Calculated properties

We ran r2SCAN on t-phase Hf0.5Zr0.5O2 (space group P42/nmc) with 18.8 cation% Ti (stress-free, Hf13Zr13Ti6O64 SQS supercell, one configuration) (remark: not checked against measurements; the tetragonal cell is distorted, and is tetragonal only on average) and found that its shortest cell edge in the pseudocubic setting is 5.040 Å, its length of the middle pseudocubic axis is 5.046 Å and its largest of the three pseudocubic cell lengths is 5.287 Å.

When B out-diffusion at the Al/Ni-terminated NiAl(110) surface (θ_B = 1.4 nm⁻², IS: lowest subsurface minimum at depth ≤ 2.15 Å, FS: lowest on-surface minimum) is calculated with RPBE on rescaled rev-vdW-DF2 geometries (remark: not checked against measurements), the overall activation energy (no ZPE) is 0.08 eV.

We ran PBEsol on WC (space group P-6m2) (WC-type structure, in tension along [10-10], other stresses relaxed) and found that its σ_true (tension, ε = 15%) is 68.4 GPa, its σ_true (tension, ε = 17.5%) is 74.0 GPa, its σ_true (tension, ε = 20%) is 77.7 GPa, its σ_true (tension, ε = 22.5%) is 79.3 GPa, its σ_true (tension, ε = 25%) is 79.3 GPa and its σ_true (tension, ε = 27.5%) is 77.0 GPa.

When the model's 10 Si atoms bonded to four O in the amorphous SiO2 on the channel's upper face in a stack of HfO2/SiO2:N/Si(001) is calculated with PBEsol on HSE06 geometries (remark: atoms' shifts narrowly missed their lab check; one small model of the interface; the frozen core made Si's shifts 12% too large in test molecules; includes this model's interface dipole), the average initial-state Si 2p core-level shift relative to the mean binding energy inside the silicon is 1.52 eV, the initial-state Si 2p XPS shift (minimum, referenced to the average peak position inside the Si) is 0.98 eV and the highest Si 2p core-level binding-energy shift without final-state effects, measured from the mean line inside the silicon is 2.04 eV.